Calculated properties

Compound & Space group & Theory & Result \\
\hline
NiPd$_{12}$Au$_6$ & No. 148 & r²SCAN & worst-axis resistivity scaling figure of merit ρ$_0$ × λ 21.0 ×10⁻¹⁶ Ω m²; current spin polarization 50 % \\
CaMgAu$_2$Sb$_2$ & No. 6 & r²SCAN & worst-axis resistivity scaling figure of merit ρ$_0$ × λ 238 ×10⁻¹⁶ Ω m² \\
Ba$_2$Pd$_4$AuSn$_3$ & No. 115 & r²SCAN & worst-axis resistivity scaling figure of merit ρ$_0$ × λ 38.7 ×10⁻¹⁶ Ω m² \\
Sc$_3$Cu$_2$Ga$_3$ & No. 63 & r²SCAN & worst-axis resistivity scaling figure of merit ρ$_0$ × λ 30.7 ×10⁻¹⁶ Ω m² \\
Pd$_9$In$_2$Sn & No. 123 & r²SCAN & worst-axis resistivity scaling figure of merit ρ$_0$ × λ 14.4 ×10⁻¹⁶ Ω m² \\
Y$_2$Ni$_4$GaSi$_3$ & No. 115 & r²SCAN & worst-axis resistivity scaling figure of merit ρ$_0$ × λ 21.5 ×10⁻¹⁶ Ω m² \\
LaNi2Al & Pmma & r²SCAN & worst-axis resistivity scaling figure of merit ρ$_0$ × λ 19.9 ×10⁻¹⁶ Ω m² \\
La8MgCo4 & C2/m & r²SCAN & worst-axis resistivity scaling figure of merit ρ$_0$ × λ 43.6 ×10⁻¹⁶ Ω m² \\
Pd$_3$Zn$_5$ & No. 69 & r²SCAN & worst-axis resistivity scaling figure of merit ρ$_0$ × λ 12.5 ×10⁻¹⁶ Ω m² \\
tetragonal C1 La2 Pd1 Ru1 & No. 123 & r²SCAN & worst-axis resistivity scaling figure of merit ρ$_0$ × λ 22.9 ×10⁻¹⁶ Ω m² \\
MgPd4Sn5 & C2/m & r²SCAN & worst-axis resistivity scaling figure of merit ρ$_0$ × λ 18.1 ×10⁻¹⁶ Ω m² \\
LaHfZn17 & R3m & r²SCAN & worst-axis resistivity scaling figure of merit ρ$_0$ × λ 24.2 ×10⁻¹⁶ Ω m² \\
Zr2PdCu & Amm2 & r²SCAN & worst-axis resistivity scaling figure of merit ρ$_0$ × λ 24.5 ×10⁻¹⁶ Ω m² \\
Rh$_4$Cu$_5$ & No. 139 & r²SCAN & worst-axis resistivity scaling figure of merit ρ$_0$ × λ 9.04 ×10⁻¹⁶ Ω m²; current spin polarization 12 % \\
Ti$_3$Ni$_2$Ga$_3$ & No. 189 & r²SCAN & worst-axis resistivity scaling figure of merit ρ$_0$ × λ 26.1 ×10⁻¹⁶ Ω m² \\
Sr$_8$Ga$_2$O & No. 12 & r²SCAN+rVV10 & worst-axis resistivity scaling figure of merit ρ$_0$ × λ 242 ×10⁻¹⁶ Ω m²; current spin polarization -59 % \\